Ga2InCa5 (I4/mcm, no. 140); DFT-r2SCAN; permittivity at 633 nm (ε1) -4.1; permittivity at 633 nm (ε2) 18